Computed values

| crystal | symmetry | system | theory | remark | result |
|---|---|---|---|---|---|
| bare Si(001)-2×1 | - | band of the Si-O stretch of OH bonded to Si (mixed with the motion of the slab's own bonds; bend of OH bonded to Si; one mode per cell) at the reacting site after the step H2O(g) → OH* + H* (at the two atoms of one dimer (bare Si and bare Ge)), 2.4 nm² supercell | r2SCAN+rVV10 | the product may have lower forms | mean length of the stretching bonds 1.654 Å; Cartesian force constant between the bond's two atoms (along the bond) 25.0 eV/Å²; share of the named motion in the band 57 % |
| cubic In₂O₃ | Ia3̄ | cubic bixbyite, relaxed uniaxial tension in the [110] direction | DFT (r2SCAN) | - | transverse strain (perpendicular to the load and to [001], at 1% tensile strain) -0.3 %; transverse strain (perpendicular to the load and to [001], at 2.5% tensile strain) -0.8 %; transverse strain (perpendicular to the load and to [001], at 5% tensile strain) -1.5 %; transverse strain (perpendicular to the load and to [001], at 7.5% tensile strain) -2.1 %; transverse strain (perpendicular to the load and to [001], at 10% tensile strain) -2.8 %; transverse strain (perpendicular to the load and to [001], at 12.5% tensile strain) -3.4 % |
| wurtzite ZnO | P6₃mc | aluminum atom occupying a zinc lattice site neighboring a silver atom occupying a zinc lattice site, charge-state-specific ground-state geometry | DFT (r2SCAN) | not checked against measurements | relaxation volume (charge +1, Fermi level at the valence band top) 4.6 Å³; relaxation volume (charge +1, Fermi level at the conduction band bottom) 6.2 Å³; slope of the formation energy with tensile biaxial strain in the (001) plane (charge +1, Fermi level at the valence band top) -100 meV/%; slope of the formation energy with tensile strain under uniaxial stress along [100] (charge +1, Fermi level at the valence band top, minimum over orientations) -49 meV/%; slope of the formation energy with tensile strain under uniaxial stress along [100] (charge +1, Fermi level at the valence band top, maximum over orientations) -9 meV/% |
| a 3-atom Bi cluster on 4H-SiC(0001), with one H on each top Si atom | - | lowest form found, unreacted with the surface | DFT (PBEsol) | the same calculation in r2SCAN+rVV10 missed its lab check | binding energy per atom against free atoms (positive if bound) 1.90 eV |
| Mo | Im-3m | interstitial H at the ⟨100⟩ edge dislocation, Burgers vector ⟨100⟩, line along ⟨011⟩, glide plane (011), one defect per 8.9 Å of line | DFT (PBEsol) | - | distance from H to its nearest atom (in the bulk) 1.82 Å; Löwdin charge of H (in the bulk) -0.13 e |
| missing nitrogen atom with 2 added hydrogen atoms near the interface of Si₃N₄ with the polar faces of Al₀.₂₅Ga₀.₇₅N | - | 1.4 Å from interface 1 on the Al₀.₂₅Ga₀.₇₅N side, metal-face Al₀.₂₅Ga₀.₇₅N(0001) in contact with Si₃N₄ | TASK | one site in one model; a metastable level in HSE06; its depth differs with its charge; the same calculation in HSE06 missed its lab check | transition level above valence band of Al0.25Ga0.75N (+1/0) 3.38 eV; transition level above valence band of Al0.25Ga0.75N (0/-1) 2.76 eV |
| amorphous In-Ga-O with In:Ga = 2:1 | - | O atom (bonded to 3 In; 2.94 Å from the defect) at an O vacancy (charge 0; the missing O was bonded to 2 In and 1 Ga; nearest metals In at 1.6 Å, Ga at 1.7 Å, In at 2.6 Å, In at 3.3 Å and In at 3.6 Å) | LAK on r2SCAN geometries | such values missed their lab check; a learned potential made the glass | quadrupole coupling C_Q of ¹⁷O 5.16 MHz |
| beta-Si₃N₄ | - | lead atom occupying a silicon lattice site, charge -1, spin 1/2, about Cs symmetry, nucleus: Si with 4 N at 1.66 to 1.77 Å, 3.08 Å from the atom with the most spin, mean of 2 alike | PBEsol on HSE06 geometries | this charge is never the stable one; the isotropic part lacks core polarization | isotropic ²⁹Si hyperfine coupling a 3.17 MHz; axial ²⁹Si hyperfine coupling b (A∥ = a + 2b) -1.36 MHz |
| C on O's site near the interface of amorphous Al2O3 on bixbyite In2O3(001) | - | 2.5 Å into the bixbyite In2O3 from interface 1 | HISS | one site in one model; the defect moves or rebonds away from this site; includes a wider rearrangement of the stack; an unsure charge correction; the same calculation in HSE06 missed its lab check | transition level above valence band of bixbyite In2O3 (+6/+2) 2.78 eV |
| rutile SnO2 | P42/mnm | Ni on Sn's site, net spin 3 μB at charge -1 and 2 μB at charge -2 | HISS | the spin is unsure; such values missed their lab check | vertical emission energy if radiative (electron capture at charge -1) 1.01 eV; vertical photoionization energy (electron release from charge -2) 2.65 eV; vertical emission energy if radiative (hole capture at charge -2) 1.40 eV; vertical photoionization energy (hole release from charge -1) 3.04 eV |
| amorphous Ga-Zn-O with Ga:Zn = 1:5 | - | O atom (bonded to 4 Zn; 2.80 Å from the defect) at an O vacancy with one H 2.4 Å away (charge -1; as H on metal; the missing O was bonded to 4 Zn; the metals nearest to the vacant site are Zn at 1.6 Å, Zn at 1.6 Å, Zn at 1.8 Å, Zn at 2.3 Å and Zn at 3.2 Å) | DFT (r2SCAN) | not checked against measurements; a learned potential made the glass; the structure isn't a minimum in HSE06; it may ionize in a larger cell; metals trap two of the electrons, and in HSE06 such forms are almost never as stable as charge +1; without the cell's charged background, about 0.2 eV higher per unit of positive charge; with the core hole its sign may differ | initial-state O 1s binding-energy shift (relative to its element's mean in the defect-free film) 0.03 eV; initial-state O 1s binding-energy shift (relative to the same atom without the defect) 0.17 eV |
| sapphire (Al₂O₃) | - | silicon atom occupying an aluminum lattice site neighboring a calcium atom occupying an aluminum lattice site, charge +2, spin 1, about C1 symmetry, nucleus: Si with 6 O at 1.80 to 1.84 Å, part of the defect, 5.28 Å from the atom with the most spin | DD-PBE0 on HSE06 geometries | the isotropic part lacks core polarization | isotropic ²⁹Si hyperfine coupling a 0.18 MHz; axial ²⁹Si hyperfine coupling b (A∥ = a + 2b) -0.09 MHz |